First-principles data

1. aqueous-phase reaction of H3PO4 with Si(SiH3)2(OH)-SiH3 (Si cluster model) that breaks the Si-Si bond, reactants plus 3 explicit H2O, etchant conc. 1 M, direct non-adduct route: ωB97M-V/SMD//B3LYP-D4 (remark: this method missed its lab check; the change with temperature is unreliable) ΔG‡(80 °C, largest rise from reactants or any earlier minimum) 133.4 kJ mol⁻¹, log10 of the Eyring rate constant per bond (s⁻¹) at 80 °C and 1 M etchant -6.9, ΔG‡(160 °C, largest rise from reactants or any earlier minimum) 151.3 kJ mol⁻¹, log10 of the Eyring rate constant per bond (s⁻¹) at 160 °C and 1 M etchant -5.3
2. aqueous oxidation of the Si-Si bond of SiH3-SiH3 (a cluster model of silicon) by H2SO5, 3 additional explicit water molecules, 1 M preassociated etchant, single-step oxidation: ωB97M-V/SMD//B3LYP-D4 (remark: this method missed its lab check) ΔG‡(25 °C, largest rise from reactants or any earlier minimum) 136.2 kJ mol⁻¹, log10 of the reaction rate per bond in 1/s from the Eyring equation at 25 °C with the preassociated etchant complex at 1 M -11.1
3. gaseous Sb(SiMe3), name: (trimethylsilyl)antimony: r2SCAN-D4//ωB97X-D3(BJ) (remark: not checked against measurements) IP_vert 7.98 eV, IE_ad (rearranged cation structure) 7.60 eV, vertical electron affinity 1.33 eV, adiabatic electron affinity (EA_a) 1.46 eV, vertical detachment energy (VDE) of the anion 1.56 eV
4. [Cr(OH)3(H2O)3] = [Cr(OH)4(H2O)2]⁻ + H⁺ in aqueous solution: ωB97M-V/C-PCM//B3LYP-D4 with no outer waters and a literature proton hydration energy (remark: the same calculation in ωB97M-V/SMD missed its lab check) acid dissociation exponent at 25 °C 12.4
5. F-43m SiGe containing 8.7×10²⁰ cm⁻³ of Sb_Si defects (3.7% of Si sites), ordered alloy, periodically repeated neutral dopants, lattice constants fixed at the undoped r2SCAN values: DFT (r2SCAN) (remark: not checked against measurements) change in the Fermi level's height above the CBM on including SOC (rigid bands of the undoped host filled with as many electrons) 0.000 eV
6. OH⁻-induced rupture of the Si–F bond of Si(OH)2F-F in aqueous media, explicit solvation by 3 further H2O, 1 mol dm⁻³ etchant, by an associative mechanism: LC-ωPBE-D3(BJ)/SMD//B3LYP-D4 (remark: this method missed its lab check) ΔG‡(25 °C, largest rise from reactants or any earlier minimum) 55.5 kJ mol⁻¹, log10 of the Eyring rate constant per bond (s⁻¹) at 25 °C and 1 M etchant 3.1
7. clean ruthenium (0001) surface, (cyclopentadienyl)tris(dimethylamido)hafnium adsorbed on a full inhibitor layer of benzenethiol (bound by PhSH → C6H5* + S* + ½ H2; 1.9 per nm²), simulation cell cross-section 1.57 nm²: optB88-vdW//r2SCAN+rVV10 (remark: not checked against measurements) molecular adsorption energy (negative if bound) -1.07 eV
8. amorphous indium gallium zinc oxide with an atomic ratio of In:Ga:Zn = 1:3:6, O atom (bonded to 1 In and 2 Zn at 1.89 to 2.05 Å), quenched structure 4, no defects: r2SCAN with semicore states (remark: such values missed their lab check; a learned potential made the glass; the sign means little, as η is near 1) nuclear quadrupole coupling constant C_Q of ¹⁷O -3.72 MHz
9. vacant O site in low-density amorphous InGaZnO4 (mass density 4.75 g/cm³), structure 3, 168 atoms per cell: DD-PBE0 (remark: a learned potential made the glass; not checked against measurements) defect level +2/0 below EC (positive = below the CBM), with each charge state at its minimum-energy site 0.77 eV
10. HCO(a) → CO(a) + H(a) on the Si-terminated (111) face of NiSi2: optB88-vdW//rev-vdW-DF2 (remark: not checked against measurements) energy change of the surface reaction, each species adsorbed on its own 0.47 eV
11. alpha-germanium, H–Sn complex (H_i–Sn_Ge), spin magnetic moments of 0 and 1 μB in charge states +1 and 0, respectively, metastable in charge state 0: hybrid DFT (HSE06) (remark: one charge is never the lowest (negative U); the pair isn't bound at some charges; depends on the cell's size; such values missed their lab check) energy released on relaxing charge state +1 from the equilibrium geometry of charge state 0 to its own 0.02 eV, Huang-Rhys parameter for charge state +1, from the relaxed geometry of charge state 0 1.4, effective harmonic phonon energy of the q = +1 potential energy curve in the +1/0 configuration coordinate diagram 14 meV, effective harmonic phonon energy of the q = 0 potential energy curve in the +1/0 configuration coordinate diagram 12 meV, PL band width W(0 K) for hole capture by the 0 state 0.05 eV
12. [Y(HO2)(H2O)6]²⁺ in aqueous solution, distorted dodecahedral, singlet, ligand bound by 1 O and 1 OH, protonated at coordinated O; ligand, in any protonation state: peroxide: B3LYP-D4/C-PCM with no outer waters highest vibrational wavenumber in the harmonic approximation 3836 1/cm
13. CHOH adsorbed on the Rh(111) surface precovered with 6.0 × 10^14 CO/cm², cell cross-section 1.01 nm^2: r2SCAN+rVV10//rev-vdW-DF2 (remark: the same calculation in rev-vdW-DF2 missed its lab check on clean surfaces; the slab's lower magnetic state isn't used) formation energy taking CH4(g), H2O(g) and H2(g) as reference states 1.01 eV, E_ads − E_ads(clean surface), positive if weaker -0.27 eV
14. (111) surface of silicon with one H atop every top-layer Si atom, etch step (*Si)SiCl3 + Cl(g) → *Si• + SiCl4(g) (Cl• breaking the last Si-Si back bond; once the site has reacted with 2 HCl), 1.15 nm^2 surface supercell: r2SCAN+rVV10 (remark: this method missed its lab check on barriers; a barrierless path may exist; its electronic state is in doubt; semilocal DFT tends to lower or remove radicals' barriers; the path was followed in a higher electronic state) activation barrier relative to the adsorbed state 0.30 eV, reverse activation energy from the adsorbed products 3.07 eV
15. isolated slab with 2 metal-atom layers built from bulk ferroelectric Pca21 Hf0.5Zr0.5O2 in the (100) orientation, c-axis polarization, plane-by-plane Hf/Zr alternation, top and bottom each with 2 × (2 F in place of one O) per 26 Å² cell: r2SCAN+rVV10 (remark: not checked against measurements) effective coordination number in cation layer 1, counted from the positively polarized surface 6.7, effective coordination number in cation layer 2, counted from the positively polarized surface 6.6
16. hexagonal gallium mononitride, P–P complex (P_N–P_N), charge 0, atom: Ga with 2 N at 1.91 to 1.92 Å and 2 P at 2.20 Å, 2.2 Å from the defect: PBEsol ΔSCF on r2SCAN geometries (remark: such values missed their lab check, which had only other elements) Ga 2p binding energy shift with respect to the pristine bulk -0.28 eV
17. m-hafnium dioxide, interstitial Ni (Ni_i), charge +3, spin 1/2, about C1 symmetry, nucleus: Hf with 7 O at 2.02 to 2.23 Å and 1 Ni at 2.56 Å, 2.56 Å from the atom with the most spin: r2SCAN on HSE06 geometries Voronoi spin population of the atom -0.002 electrons
18. amorphous indium gallium zinc oxide with an atomic ratio of In:Ga:Zn = 2:1:1, O atom (neighbours Zn at 1.92 Å (which has 4 O), In at 2.12 Å (5 O), In at 2.14 Å (6 O), In at 2.56 Å (6 O)), quenched structure 2, no defects: LAK ΔSCF on r2SCAN geometries (remark: not checked against measurements; a learned potential made the glass) XPS chemical shift ΔEb of the O 1s level relative to its mean in the defect-free film -0.20 eV
19. N in place of C in a stack of (001) monoclinic HfO2 between (001) Ti3AlC electrodes, electrode side of interface 1, 2.1 Å from the interface, 6 Ti neighbours, 7.5×10¹³ /cm²: DFT-PBEsol (remark: one site in one model; not checked against measurements) formation energy at the electrode's Fermi level (against N2 molecules and graphite) -2.11 eV
20. oxidative addition (OA) of gaseous NH3 to gaseous Rh(acac)(CO) giving gaseous RhH(acac)(NH2)(CO), acac: acetylacetonate: r2SCAN-D4//ωB97X-D3(BJ) (remark: the same calculation in ωB97M-V missed its lab check on transition metals' reaction enthalpies; a species has a lower, rearranged form) enthalpy of reaction at 298 K -63.0 kJ mol⁻¹
21. aqueous cleavage of the Si-O bond of Si(OH)F2-OH by OH⁻, explicit solvation by 3 further H2O, 1 mol dm⁻³ etchant, by an associative mechanism: LC-ωPBE-D3(BJ)/SMD//B3LYP-D4 (remark: this method missed its lab check) Gibbs free energy of the reactant complex relative to the separated reactants at 25 °C -31.3 kJ mol⁻¹, activation free energy ΔG‡ from the isolated reactants to TS1 at 25 °C (H transfer with formation of the Si-O bond) 25.1 kJ mol⁻¹, Gibbs free energy of the intermediate (adduct) relative to the separated reactants at 25 °C -50.8 kJ mol⁻¹, Gibbs free energy of TS2 (Si–O bond cleavage with 2 H transfers) relative to the separated reactants at 25 °C 22.1 kJ mol⁻¹, product-complex free energy at 25 °C, referenced to the free reactants -50.8 kJ mol⁻¹
22. a 4-atom Al cluster on θ-TaN(0001), with a full layer of NH in the places of the next N: DFT-PBEsol (remark: an idealized termination; the same calculation in r2SCAN+rVV10 missed its lab check; reactions weren't searched for, so a lower one may exist) energy of the configuration with broken surface bonds relative to the lowest-energy intact one -2.00 eV
23. interstitial H in amorphous In-Ga-Zn oxide (In:Ga:Zn = 2:1:2), 161-atom sample no. 2, Fermi level at the conduction band minimum, against ½H2: HISS (remark: a learned potential made the glass; the activation energy is too high, to judge by measurements; the highest saddle's energy is only estimated) E_f + Em (lowest formation energy, long-range migration barrier), q = +1 0.52 eV
24. wet-etch step in which H3PO4 in water breaks the Y-O bond of the Y2O3 cluster model Y(OH)2(H2O)-OY(OH)2(H2O), with 3 extra explicit water molecules and 1 M etchant, route where the new group first attaches to the metal: r2SCAN-D4/SMD//B3LYP-D4 (remark: this method missed its lab check; the change with temperature is unreliable; the metal has fewer neighbors than in many solids, so may react far more easily than its film; the metal may hold too few waters; ωB97M-V's barriers on metals are below measured ones; forms with a further bridge, which can be much lower, were left out) log10 of the Eyring rate constant per bond (s⁻¹) at 80 °C and 1 M etchant 5.9, log10 of the Eyring rate constant per bond (s⁻¹) at 160 °C and 1 M etchant 7.1